DFT results

Within DFT (r2SCAN), FrReF8 [P4/nmm] is found to have a 5d orbital population per Re atom (occupied states) of 3.4, a DOS-weighted average of E − E_VBM over occupied Re 5d states of -5.36 eV, a 2p orbital population per F atom (occupied states) of 5.4 and a DOS-weighted average of E − E_VBM over occupied F 2p states of -2.14 eV.
GdDyS2Cl2 [Pmm2] was studied in hybrid DFT (HSE06) (remark: 4f levels left out), where its calculated smallest valence-to-conduction band separation at the same k-point equals 3.79 eV.
Within DFT (r2SCAN), PbTiO3 [P2_1/c] is found to have a 2p orbital population per O atom (occupied states) of 4.9 and a DOS-weighted average of E − E_VBM over occupied O 2p states of -2.79 eV.
Within DFT (r2SCAN), Ti2Mo4In3C3 [C2/c] is found to have a Ti 3d PDOS at EF (states/eV/Ti atom) of 0.57, a Mo 4d PDOS at EF (states/eV/Mo atom) of 0.88, an In 5s PDOS at EF (states/eV/In atom) of 0.052, an In 5p PDOS at EF (states/eV/In atom) of 0.14 and a C 2p PDOS at EF (states/eV/C atom) of 0.10.